Q: What does MACE-MPA-0 (machine-learned potential) give for nitrogen substituting for carbon (N_C) (site 5 of 6) in HfTa2Nb3C6 (P3m1) (1 in every 24 substituted)?
A: The ΔE_sub is -0.94 eV.

Task: estimate the PBEsol result for gallium substituting for cadmium (Ga_Cd) (site 1 of 7) in Cd7HgSe7Te (P3m1) (1 in every 21 substituted).
Answer: ΔE_sub 0.62 eV

Task: estimate the TM result for a neutral Ba vacancy (site 3 of 3) in Ba3LaS4 (P2/c) (32-atom cell).
Answer: near-Fermi-level density of states (DOS, window half-width ≈ 0.4 eV) 0.239 states/eV per atom

Task: estimate the PBEsol result for Ba2AuN (R3m).
Answer: Debye temperature from elastic constants 163.7 K